Computed values

Crystal	System	Theory	Remark	Change in transition-state energy from the clean surface, with both energies relative to the gas [eV]
reaction chd* → cyclo[CH2CHCHCHCHCH]* + H* on Ru(0001) precovered with 1.3 dmbd per nm²	1.59 nm² cell, chd: 1,3-cyclohexadiene, dmbd: 2,3-dimethylbutadiene	RPBE//rev-vdW-DF2	the clean surface's cell may differ in width	0.42
HCHO(a) → HCO(a) + H(a) on the Mo(110) surface with a preadsorbed fluorine density of 10.7 atoms/nm²	simulation cell of 1.12 nm² in the surface plane	optB88-vdW//rev-vdW-DF2	the same calculation in rev-vdW-DF2 missed its lab check on clean surfaces' barriers; the layer has a lower arrangement that the search missed; the layer rearranges into a higher form than its reference, and a lower one may exist	0.41
the reaction SiH3Cl* → SiH2Cl* + H* on Si-terminated CoSi2(111) precovered with 0.7 iPr-dad per nm²	1.49 nm² cell, iPr-dad: 1,4-diisopropyl-1,4-diazabutadiene	RPBE//rev-vdW-DF2	the saddle is mainly another motion than the bond's breaking; the clean surface's cell may differ in width; DFT didn't follow the whole path; the clean surface's value is doubtful	0.00
the reaction Ru(chd)(CO)3* → Ru(CO)3* + chd* on Al-terminated RuAl(100) precovered with 22.3 Ru per nm²	1.61 nm² cell, chd: 1,3-cyclohexadiene	rev-vdW-DF2	this method missed its lab check on clean surfaces' barriers; the barrier may be too high, as the path starts above the reactants' lowest state; the program warned about an electronic state; the search may have missed a lower arrangement of the layer; the clean surface's value is doubtful; it binds differently on the clean surface	-4.51
reaction H2* + Cl* → HCl* + H* on Si-terminated MnP-type RhSi(011) (axes b < a < c) precovered with 8.8 Cl per nm²	simulation cell of 1.58 nm² in the surface plane	RPBE//rev-vdW-DF2	it binds differently on the clean surface	1.15
the reaction Al(C2H5)3* → Al(C2H5)2* + C2H5* on Al-terminated Al3Ta(110) precovered with 17.2 Al per nm²	1.4 nm² cell	r2SCAN+rVV10//rev-vdW-DF2	the same calculation in rev-vdW-DF2 missed its lab check on clean surfaces' barriers; the surface itself rearranges; the clean surface's value is doubtful	0.86
the reaction Si3H8* → SiH3SiH2* + SiH3* on Ni/Si-terminated NiSi(111) precovered with 1.9 acac per nm²	1.54 nm² cell, acac: acetylacetonate	r2SCAN+rVV10//rev-vdW-DF2	the same calculation in rev-vdW-DF2 missed its lab check on clean surfaces' barriers; the surface itself rearranges; only an estimate, as no saddle converged; the clean surface's cell may differ in width	0.17
reaction Si2H6* → 2 SiH3* on Si-terminated IrSi(011) (axes b < a < c) precovered with 5.1 F per nm²	simulation cell of 1.57 nm² in the surface plane	rev-vdW-DF2	this method missed its lab check on clean surfaces' barriers; only an estimate, as no saddle converged; the clean surface's value is doubtful; further bonds break past the saddle	-0.30
reaction N2H4* → 2 NH2* on Rh(211) precovered with 1.7 (EtCp) per nm²	simulation cell of 1.78 nm² in the surface plane	RPBE//rev-vdW-DF2	the clean surface's cell may differ in width	0.27
the reaction Si3H8* → SiH3SiH2SiH2* + H* on Si-terminated tetragonal MoSi2(112) precovered with 5.6 I per nm²	1.24 nm² cell	rev-vdW-DF2	this method missed its lab check on clean surfaces' barriers; the barrier may be far too high, as the path may not begin at the reactant's lowest pose; the surface itself rearranges; the layer rearranges into a higher form than its reference, and a lower one may exist; the search may have missed a lower arrangement of the layer; it binds differently on the clean surface	0.97
elementary step CH3CH2OH* → CH2CH2OH* + H* on EtCp-covered Ir(111) (1.9 EtCp nm⁻²)	simulation cell of 1.61 nm² in the surface plane	rev-vdW-DF2	this method missed its lab check on clean surfaces' barriers; it binds differently on the clean surface; the clean surface's cell may differ in width	0.35
reaction Ni(CH2CHCH2)(Cp)* → Ni(CH2CHCH)(Cp)* + H* on Si-terminated NiSi2(111) precovered with 15.6 Ni per nm²	simulation cell of 1.15 nm² in the surface plane	rev-vdW-DF2	this method missed its lab check on clean surfaces' barriers; it binds differently on the clean surface	-0.96
Si3H8* → SiH3SiH2* + SiH3* on the (100) face of CoSi, Co/Si-terminated, with 1.9 Cp nm⁻² preadsorbed	simulation cell of 1.56 nm² in the surface plane	optB88-vdW//rev-vdW-DF2	the same calculation in rev-vdW-DF2 missed its lab check on clean surfaces' barriers; the clean surface's cell may differ in width	0.32
reaction SiH3N(CH3)2* → SiH2N(CH3)2* + H* on Ru/Si-terminated CsCl-type RuSi(110) precovered with 14.4 Si per nm²	simulation cell of 0.97 nm² in the surface plane	rev-vdW-DF2	this method missed its lab check on clean surfaces' barriers; the surface itself rearranges; it binds differently on the clean surface	2.13
the reaction Rh(Cp)* → Rh(cyclo[CCHCHCHCH])* + H* on Al/Rh-terminated RhAl(110) precovered with 4.9 AlCl per nm²	1.01 nm² cell	optB88-vdW//rev-vdW-DF2	the same calculation in rev-vdW-DF2 missed its lab check on clean surfaces' barriers	-1.21
dissociation of adsorbed Al(CH3)2Cl into adsorbed Al(CH3)Cl and CH3 on the Al/Ni-terminated NiAl(110) surface bearing 8.5 CO per nm²	simulation cell of 0.94 nm² in the surface plane	rev-vdW-DF2	this method missed its lab check on clean surfaces' barriers; the barrier may be too high, as the path starts above the reactants' lowest state; it binds differently on the clean surface	1.05